InCu2Ca (Fm-3m, no. 225); DFT (r2SCAN); energy width of the hyperbolic regime 0.00 eV; C* (CIE L*C*h) 14; CIELAB lightness 89.1; CIELAB a* -3; b* 14; lowest plasma energy E_p over electric-field directions 6.46 eV
Fe4Ni3 (P-1); DFT (r2SCAN); energy width of the hyperbolic regime 0.00 eV; C* (CIE L*C*h) 4; CIELAB lightness 82; CIELAB a* -2; b* 3; lowest plasma energy E_p over electric-field directions 6.12 eV
ordered CoGe0.5Si0.5 (P2_1, no. 4); DFT (r2SCAN); energy width of the hyperbolic regime 0.00 eV; C* (CIE L*C*h) 11; CIELAB lightness 74; CIELAB a* 1; b* 11; flat-surface absorptance averaged over the solar spectrum 53 %
Cu2TmGe2 (I4/mmm, no. 139); DFT (r2SCAN); energy width of the hyperbolic regime 0.00 eV; C* (CIE L*C*h) 4; CIELAB lightness 75; CIELAB a* 4; b* 1; lowest plasma energy E_p over electric-field directions 4.27 eV
Y3Ge4 (Cmcm, no. 63); DFT (r2SCAN); energy width of the hyperbolic regime 0.00 eV; C* (CIE L*C*h) 4; CIELAB lightness 76; CIELAB a* 4; b* -1; lowest plasma energy E_p over electric-field directions 2.57 eV
Ti5Au2C3 (R-3m); DFT (r2SCAN); energy width of the hyperbolic regime 0.00 eV; C* (CIE L*C*h) 1; CIELAB lightness 75; CIELAB a* 0.00; b* 1; lowest plasma energy E_p over electric-field directions 2.80 eV
Sc2Te (Pnma, no. 62); r2SCAN+rVV10; energy width of the hyperbolic regime 0.00 eV; C* (CIE L*C*h) 8; CIELAB lightness 69; CIELAB a* 2; b* 8; lowest plasma energy E_p over electric-field directions 1.09 eV
Ge2SbTe4 (C2/m, no. 12); r2SCAN+rVV10; energy width of the hyperbolic regime 0.00 eV; C* (CIE L*C*h) 3; CIELAB lightness 81.2; CIELAB a* -2; b* -2; lowest plasma energy E_p over electric-field directions 2.72 eV
Rh12Ca2Sb7 (P-6, no. 174); DFT (r2SCAN); energy width of the hyperbolic regime 0.00 eV; C* (CIE L*C*h) 5; CIELAB lightness 78; CIELAB a* -1; b* 5; lowest plasma energy E_p over electric-field directions 1.65 eV
In2Bi2Se5 (P-3m1, no. 164); r2SCAN+rVV10; energy width of the hyperbolic regime 0.00 eV; C* (CIE L*C*h) 1; CIELAB lightness 75; CIELAB a* 1; b* 0.0; lowest plasma energy E_p over electric-field directions 0.99 eV
ZnLa3Cl3 (I4_132, no. 214); DFT (r2SCAN); energy width of the hyperbolic regime 0.00 eV; C* (CIE L*C*h) 7; CIELAB lightness 53; CIELAB a* 7; b* 1.5; lowest plasma energy E_p over electric-field directions 0.91 eV
AgPrSb2 (P4/nmm, no. 129); DFT (r2SCAN); energy width of the hyperbolic regime 0.64 eV; C* (CIE L*C*h) 1; CIELAB lightness 73; CIELAB a* 1; b* 0.0; lowest plasma energy E_p over electric-field directions 1.39 eV
MgNbFe4 (F-43m); DFT (r2SCAN); energy width of the hyperbolic regime 0.00 eV; C* (CIE L*C*h) 4; CIELAB lightness 80; CIELAB a* 0.00; b* 4; lowest plasma energy E_p over electric-field directions 3.04 eV
Pd7Se2 (P2_1/c, no. 14); DFT (r2SCAN); energy width of the hyperbolic regime 0.00 eV; C* (CIE L*C*h) 3; CIELAB lightness 76; CIELAB a* 1; b* 3; lowest plasma energy E_p over electric-field directions 2.25 eV
FeHf4N2 (Cmcm, no. 63); DFT (r2SCAN); energy width of the hyperbolic regime 0.00 eV; C* (CIE L*C*h) 2; CIELAB lightness 72; CIELAB a* 2; b* -0.3; lowest plasma energy E_p over electric-field directions 1.16 eV
Zr8N5 (P-4m2, no. 115); DFT (r2SCAN); energy width of the hyperbolic regime 0.00 eV; C* (CIE L*C*h) 5; CIELAB lightness 78; CIELAB a* -1; b* 5; lowest plasma energy E_p over electric-field directions 2.81 eV
ZnLa4Te3 (R-3m, no. 166); DFT (r2SCAN); energy width of the hyperbolic regime 0.00 eV; C* (CIE L*C*h) 15; CIELAB lightness 55; CIELAB a* 11; b* 10; lowest plasma energy E_p over electric-field directions 2.32 eV
AgCr2Te4 (Fd-3m); DFT (r2SCAN); energy width of the hyperbolic regime 0.00 eV; C* (CIE L*C*h) 4; CIELAB lightness 64; CIELAB a* -1; b* -4; lowest plasma energy E_p over electric-field directions 2.63 eV
ZnCu2Zr3 (Fd-3m, no. 227); DFT (r2SCAN); energy width of the hyperbolic regime 0.00 eV; C* (CIE L*C*h) 10; CIELAB lightness 83; CIELAB a* -3; b* 10; lowest plasma energy E_p over electric-field directions 2.33 eV
PdMg3 (P6_3/mmc, no. 194); DFT (r2SCAN); energy width of the hyperbolic regime 0.00 eV; C* (CIE L*C*h) 3.7; CIELAB lightness 84; CIELAB a* 3; b* 2; lowest plasma energy E_p over electric-field directions 6.83 eV
Cu5As2 (Ibam, no. 72); DFT (r2SCAN); energy width of the hyperbolic regime 0.00 eV; C* (CIE L*C*h) 7; CIELAB lightness 76; CIELAB a* -3; b* -6; lowest plasma energy E_p over electric-field directions 4.65 eV
W5Ta11 (Pm, no. 6); DFT (r2SCAN); energy width of the hyperbolic regime 0.00 eV; C* (CIE L*C*h) 1; CIELAB lightness 76; CIELAB a* 0.00; b* 1; lowest plasma energy E_p over electric-field directions 7.07 eV
L21 InMnPd2; DFT (r2SCAN); energy width of the hyperbolic regime 0.00 eV; C* (CIE L*C*h) 9; CIELAB lightness 73; CIELAB a* 6; b* 6; lowest plasma energy E_p over electric-field directions 7.33 eV
Cu9Ni2Y3 (Immm, no. 71); DFT (r2SCAN); energy width of the hyperbolic regime 0.00 eV; C* (CIE L*C*h) 5; CIELAB lightness 81.2; CIELAB a* 3; b* 4; lowest plasma energy E_p over electric-field directions 2.97 eV